First-principles data

PET-OMAD-S (machine-learned potential) run on B2 ScCd (space group Pm-3m) finished: bulk modulus K = 70 GPa